formula	system	method	remark	Arrhenius-form activation energy for release of the gaseous product from the surface at 250 °C [eV]	log10 of the prefactor of desorption of the gaseous product in s⁻¹ at 250 °C	log10(k_des/s⁻¹) of the gaseous product at 250 °C
aminated monoclinic HfO2(001) with 3.8 × 10¹⁴ cm⁻² bridging NH2 and 3.8 × 10¹⁴ cm⁻² bridging OH	reaction O-H* + Ru(EtCp)2 → O-Ru(EtCp)* + EtCpH (Ru(EtCp)2 = bis(ethylcyclopentadienyl)ruthenium), at a gas pressure of 10 Pa, in a 1.06 nm² simulation cell	transition-state theory on r²SCAN+rVV10	not checked against measurements; the slab has a lower form	0.84	18.5	10.4